ordered Sb2Se0.5Te2.5 [No. 10], 2D sheet, 2 ML
functional: r²SCAN+D3(BJ)
ionization potential: 4.90 eV

InGaN2 [P3m1], neutral Ga vacancy (site 1 of 2), 32-atom cell
functional: PBEsol
remark: doubtful: the moment doesn't fit the electron count, so bands are partly filled on this k-mesh
net spin magnetization integrated over the cell: 2.75 Bohr magnetons
max. atomic spin moment m_s: 0.446 Bohr magnetons

GeSi7 [R3m], neutral H interstitial, under +1% of biaxial strain in the (0001) plane ({111} on the underlying cubic axes), 32-atom cell, from the pure elements
functional: PBE
remark: doubtful: it includes the strain energy of another functional's geometry
energy of formation: 1.59 eV

CoCu3 [No. 47]
functional: PBEsol
density of electronic states g(E) within roughly 0.2 eV on either side of the Fermi level: 0.846 states/eV per atom
mean Fermi velocity ⟨v_F⟩: 3.052 10⁵ m/s
spin polarization ratio near the Fermi energy: -62.85 %
max. atomic spin moment m_s: 1.463 Bohr magnetons

SrMnSbF [No. 129], aluminum-on-manganese substitution, on 1 of 8 sublattice sites
functional: PBE+U
remark: doubtful: the moment doesn't fit the electron count, so bands are partly filled on this k-mesh
net spin magnetization integrated over the cell: 4.222 Bohr magnetons
max. atomic spin moment m_s: 4.567 Bohr magnetons

Si3C [No. 115], cobalt-on-silicon substitution (next to 2 C), on 1 of 24 sublattice sites
functional: WC
density of electronic states g(E) within roughly 0.4 eV on either side of the Fermi level: 0.248 states/eV per atom
spin polarization ratio near the Fermi energy: -13.40 %
net spin magnetization integrated over the cell: 0.986 Bohr magnetons
max. atomic spin moment m_s: 0.597 Bohr magnetons

ordered Ga0.2Al0.8As (100) surface [No. 44], film thickness 4.0 Å
functional: PBE
remark: doubtful: it includes the strain energy of another functional's geometry
specific surface energy: 0.55 J/m2

c-Si
functional: LDA
longitudinal sound velocity v_l (polycrystalline): 8.802 km s⁻¹
transverse wave speed c_T in a polycrystalline solid: 5.259 km s⁻¹
Debye temperature (elastic): 643.0 K
experiment: longitudinal speed of sound = 8430 m/s, transverse speed of sound = 5.35 km/s (298 K, isotropic average from elastic moduli), Debye temperature = 645 K (cubic, single crystal)

MnCoFe5Ni [No. 123]
functional: MEAM (force field)
Hill shear modulus: 69.31 GPa
aggregate Young's modulus Y (VRH): 183.6 GPa
C11: 303.9 GPa
C12: 56.40 GPa
C13: 157.2 GPa
C33: 221.9 GPa

ordered GaTe0.5Se0.5 [No. 8], 2D sheet, 2 ML
functional: PBE+D3(BJ)
remark: doubtful
electron affinity (EA): 4.25 eV

L11 NiCu (11-20) surface, film thickness 7.5 Å
functional: PBEsol
density of electronic states g(E) within roughly 0.2 eV on either side of the Fermi level: 1.077 states/eV per atom
spin polarization ratio near the Fermi energy: -54.51 %
max. atomic spin moment m_s: 0.540 Bohr magnetons

Ga4TeSe3 [P2/m]
functional: PBE+D3(BJ)
remark: doubtful
m_e*: 0.13 m₀

BaPbTi2O6 [No. 107]
functional: PBEsol
ε_s: 185.6

HfTi3O8 [C222]
functional: optB88-vdW
computed largest spacing between adjacent energy levels near the Fermi level: 2.285 eV
computed HOMO-LUMO gap: 2.285 eV

rock-salt SnAs (001) surface [No. 225], film thickness 11.4 Å
functional: PBEsol
remark: doubtful
density of electronic states g(E) within roughly 0.2 eV on either side of the Fermi level: 0.475 states/eV per atom

Na3Ag2Cl5 [Immm], (010) surface, 11.0 Å film
functional: PET-OMat-S (machine-learned potential)
specific surface energy: 0.13 J/m2